{"compound": "bare m-ZrO2(001) + 11.2 HF(ads)/nm² in a rearranged geometry", "system": "removal of one surface atom as ZrF4(g), 1.07 nm² supercell", "method": "RPBE//r2SCAN+rVV10", "remark": "not checked against measurements; a rebuilt layer, which a real surface needn't reach; an upper bound", "removal energy (at the easiest site found, with any ligands taken from the surface) [eV]": 1.63}
{"compound": "amorphous oxide of In and Ga in the atomic ratio 2:1", "system": "O atom (bonded to 2 In and 1 Ga; 1.61 Å from the defect) at an O vacancy (charge +2; the missing O was bonded to 3 In; nearest metals In at 1.8 Å, In at 2.1 Å, In at 2.5 Å, In at 3.3 Å and Ga at 3.3 Å)", "method": "r2SCAN meta-GGA", "remark": "such values missed their lab check; a learned potential made the glass; includes a lasting rearrangement of the glass", "quadrupole coupling C_Q of ¹⁷O [MHz]": 4.63, "field-gradient asymmetry η": 0.55}
{"compound": "Si(110), with one H on each top Si atom, then modified (added HF: 1.6 per nm²)", "system": "recoil ejection of SiHF2 from the surface, kick along the outward normal to the group SiHF2 as a whole, which has 1 Si-Si bond to the surface and whose Si lies 0.91 Å below the highest atom, 1.25 nm² cell at 0 K, one trajectory after a recoil of 4.869 eV", "method": "r2SCAN molecular dynamics", "magnetic moment within the SiHF2's atomic spheres (at 14.8 fs) [μB]": 0.00, "magnetic moment within the SiHF2's atomic spheres (at 29.8 fs) [μB]": 0.00, "magnetic moment within the SiHF2's atomic spheres (at 47.8 fs) [μB]": 0.00, "magnetic moment within the SiHF2's atomic spheres (at 70.3 fs) [μB]": 0.00, "magnetic moment within the SiHF2's atomic spheres (at 103.3 fs) [μB]": 0.00}
{"compound": "MoC", "space_group": "P-6m2", "system": "Pd on Mo's site", "method": "RPBE on r2SCAN geometries", "remark": "not checked against measurements", "solution energy (against bulk Pd and bulk Mo) [eV]": 3.13}
{"compound": "SiO2(0001) (α-quartz, bare, siloxane termination)", "system": "reaction ZrCl4 → ZrCl3* + Cl* (dissociative adsorption), cell area 1.44 nm²", "method": "r2SCAN+rVV10", "remark": "another bond may react more easily; may be largely strain", "change in the cell's outward dipole (with the products adsorbed, from the surface before the step) [e Å]": -0.56}
{"compound": "am-InGaZnO4", "system": "In atom (bonded to 6 O; 3.87 Å from the defect) at an O vacancy holding one H (charge -1; as H on metal; the missing O was bonded to 2 In and 1 Zn; nearest metals In at 1.8 Å, In at 1.9 Å, Zn at 2.2 Å, Ga at 2.8 Å and Ga at 3.0 Å)", "method": "HSE06 on r2SCAN geometries", "remark": "such values missed their lab check, which had only other elements; a learned potential made the glass; the structure isn't a minimum in HSE06; it may ionize in a larger cell; metals trap two of the electrons, and in HSE06 such forms are almost never as stable as charge +1", "quadrupole coupling C_Q of ¹¹⁵In [MHz]": 339}
{"compound": "first intermediate in the aqueous oxidation of the Si-Si bond of SiF3-SiH2OH (a cluster model of silicon) by H2O2", "system": "3 further explicit waters, etchant at 1 mol/L, multistep oxidation; at this point: adduct", "method": "B3LYP-D4/C-PCM", "Si-Si distance (bond to the leaving group) [Å]": 2.348, "Si-O distance (new bond) [Å]": 2.058, "angle between the new bond and the bond to the leaving group [degrees]": 93}
{"compound": "zircon (O4SiZr)", "system": "complex formed by Y incorporated on the Zr sublattice and La incorporated on the Zr sublattice, global-minimum configuration found for each charge state", "method": "HSEsol", "remark": "the supercell may bias an open shell's anisotropy; not checked against measurements", "slope of the formation energy with tensile biaxial strain in the (001) plane (charge -1, Fermi level at the valence band top) [meV/%]": -433, "slope of the formation energy with tensile strain under uniaxial stress along [100] (charge -1, Fermi level at the valence band top, minimum over orientations) [meV/%]": -222, "slope of the formation energy with tensile strain under uniaxial stress along [100] (charge -1, Fermi level at the valence band top, maximum over orientations) [meV/%]": -188}
{"compound": "clean W(110) surface", "system": "band of the Mo-O stretch of O bonded to Mo and W (one mode per cell) at the reacting site after the step MoOCl4 → MoOCl3* + Cl*, 1.1 nm² surface cell", "method": "GGA-PBEsol", "remark": "such values missed their lab check in r2SCAN+rVV10; the product may have lower forms", "harmonic wavenumber [cm-1]": 469}
{"compound": "rock-salt ZrN", "space_group": "Fm-3m", "system": "Hf on Zr's site", "method": "r2SCAN meta-GGA", "remark": "not checked against measurements", "relaxation volume [Å³]": -0.9, "slope of the formation energy with tensile biaxial strain in the (001) plane [meV/%]": 23, "slope of the formation energy with tensile strain under uniaxial stress along [100] [meV/%]": 9}
{"compound": "heavily bromine-doped In2O3 (Ia-3) with 4.17% oxygen-site substitution (1.9×10²¹ cm⁻³)", "system": "periodic neutral impurities, r2SCAN lattice of the undoped host, spin-orbit coupling neglected", "method": "r2SCAN meta-GGA", "remark": "the same calculation in HSE06 missed its lab check", "Fermi level above the valence band edge [eV]": 3.357, "rise of the absorption edge [eV]": 1.735, "optical effective mass of the electrons [m_e]": 0.468, "unscreened plasma energy [eV]": 2.37}
{"compound": "the reaction Al(acac)I2* → AlI2* + acac* on Al/Cu-terminated θ-CuAl2(101)", "system": "acac: acetylacetonate", "method": "harmonic transition-state theory on r2SCAN+rVV10//rev-vdW-DF2", "remark": "the same calculation in rev-vdW-DF2 missed its lab check on barriers; the path may rise further; a lower minimum than the products' lies just after the saddle; only an estimate, as no saddle converged", "log10 of the backward rate constant in s⁻¹ (300 °C, per site at unit coverages)": 11.4}
{"compound": "H transfer to the surface (SiH3N(CH3)2* → SiH2N(CH3)2* + H*) on the Si-terminated TaSi2(10-12) slab with a preadsorbed I layer of 6.5 atoms nm⁻²", "system": "supercell area of 1.53 nm²", "method": "rev-vdW-DF2", "remark": "this method missed its lab check on clean surfaces' barriers; the surface itself rearranges; the search may have missed a lower arrangement of the layer", "energy of the transition state relative to the gas-phase reactant [eV]": 1.29}
{"compound": "Cl interstitial in amorphous In-Ga-Zn-O (In:Ga:Zn = 1:1:4)", "system": "site where it sits as a chloride ion in charge state -1, Cl bonded to two Zn atoms at 2.32 and 2.67 Å, E_F at the CBM, relative to ½Cl2", "method": "HSE06 hybrid DFT", "remark": "a learned potential made the glass; not checked against measurements; one site in one model", "formation energy (charge -1) [eV]": -1.38}
{"compound": "interstitial hydrogen near the interface between amorphous Al2O3 and bixbyite In2O3(001)", "system": "site 2.1 Å deep in the bixbyite In2O3 from interface 1, bound to 1 O (charge +1) or to 1 In (charge -1)", "method": "HSE06 hybrid DFT", "remark": "one site in one model; this method missed its lab check", "isotropic H-1 hyperfine coupling of the atom with the most spin (charge state 0) [MHz]": 1195.7}
{"compound": "Ru(CO)5 adsorbed on Ru(0001) already carrying 10.1 O adatoms per square nanometre", "system": "supercell area of 1.59 nm²", "method": "r2SCAN+rVV10//rev-vdW-DF2", "remark": "the same calculation in rev-vdW-DF2 missed its lab check on clean surfaces; an adsorbed state may be short-lived", "adsorption energy (negative if bound) [eV]": -2.74}
{"compound": "a 6-atom Nb cluster on Mo(110)", "system": "lowest heaped or upright form", "method": "r2SCAN+rVV10", "shortest Nb-Nb distance within the cluster [Å]": 2.54, "shortest distance to a surface Mo atom [Å]": 2.57, "net Bader charge on the cluster [e]": 1.17, "net Hirshfeld spin moment on the cluster [μB]": 0.0, "adhesion energy against the free cluster frozen in this shape (positive if bound) [eV]": 21.11}
{"compound": "tetragonal O3SrTi", "system": "Os incorporated on the Ti sublattice, charge +1, spin 3/2, about C1 symmetry, nucleus: Os with 6 O at 1.93 to 1.96 Å, part of the defect and with the most spin", "method": "DD-PBE0 on HSE06 geometries", "remark": "some of the distortion may be the host's own", "net spin on the atom (in its Voronoi cell) [electrons]": 1.875}
{"compound": "zinc-blende SZn", "space_group": "F-43m, No. 216", "system": "Sb incorporated on the Zn sublattice", "method": "DD-RSH-CAM", "distance from the Sb atom to its nearest neighbour, S (charge +3) [Å]": 2.36, "displacement of the Sb atom from the lattice site (charge +3) [Å]": 0.02, "distance from the Sb atom to its nearest neighbour, S (charge +2) [Å]": 2.46, "displacement of the Sb atom from the lattice site (charge +2) [Å]": 0.05, "distance from the Sb atom to its nearest neighbour, S (charge +1) [Å]": 2.53, "displacement of the Sb atom from the lattice site (charge +1) [Å]": 0.54}
{"compound": "amorphous SiOC (9 at.% C, no H, modeled as Si42C10O64)", "system": "reaction Si-C + H2S → Si-SH + H-C of one molecule with one Si-C bond, attack at Si with 2 O and 2 C nearest neighbors, breaking a typical 1.93 Å bond to C, which has 4 Si neighbors and bond angles of 108°, 111° and 127° with that bond", "method": "r2SCAN on r2SCAN+rVV10 geometries", "remark": "barely checked against measurements; the glass is a bond-switching model; probably about 0.2 eV too low, to judge by coupled cluster on molecules", "transition-state energy (relative to the free gas and the empty glass) [eV]": 3.32, "activation barrier (from the molecule's lowest state beside the bond) [eV]": 3.43}
{"compound": "HfO2(001) (monoclinic, clean surface)", "system": "C atom (in C2H5; bonded to 3 H and C) of reacted AlEt3 (split into C4H10Al (on Hf and O) and C2H5 (on Hf)), 0.95 nm⁻² coverage", "method": "r2SCAN ΔSCF on r2SCAN+rVV10 geometries", "remark": "not checked against measurements; the surface is metastable, as it has a lower form; other products may be lower", "core-level C 1s binding-energy shift (relative to C bonded to 3 H and C in gaseous AlEt3) [eV]": -0.75, "initial-state part of the C 1s shift (relative to C bonded to 3 H and C in gaseous AlEt3) [eV]": 0.64, "final-state (screening) part of the C 1s shift (relative to C bonded to 3 H and C in gaseous AlEt3) [eV]": -1.39}
{"compound": "amorphous oxide of Ga and Zn in the atomic ratio 1:5", "system": "Zn atom (bonded to 4 O; 3.49 Å from the defect) at interstitial H (charge -1; as a hydroxyl; nearest metals Zn at 2.4 Å, Zn at 2.6 Å, Zn at 2.7 Å, Zn at 2.7 Å and Zn at 2.7 Å)", "method": "HSE06 on r2SCAN geometries", "remark": "such values missed their lab check; a learned potential made the glass; metals trap two of the electrons, and in HSE06 such forms are almost never as stable as charge +1; includes a lasting rearrangement of the glass", "quadrupole coupling C_Q of ⁶⁷Zn [MHz]": 38.0}
{"compound": "SiF3I adsorbed on Co/Si-terminated CoSi2(110)", "method": "detailed balance with unit sticking on r2SCAN+rVV10//rev-vdW-DF2", "remark": "the same calculation in rev-vdW-DF2 missed its lab check on binding energies", "log10 of the desorption rate constant in s⁻¹ (200 °C)": 10.7, "log10 of the desorption rate constant in s⁻¹ (300 °C)": 11.6, "log10 of the desorption rate constant in s⁻¹ (400 °C)": 12.2}
{"compound": "Fe", "space_group": "Im-3m", "system": "interstitial Cl, ferromagnetic, under 1 bar of Cl2, if no compound forms", "method": "PBEsol on rescaled RPBE geometries", "remark": "not checked against measurements; the small cell strains the interstitial, raising its energy", "log10 of the solubility in Cl atoms per host atom (100 °C)": -67.4, "log10 of the solubility in Cl atoms per host atom (400 °C)": -39.2, "log10 of the solubility in Cl atoms per host atom (800 °C)": -26.0}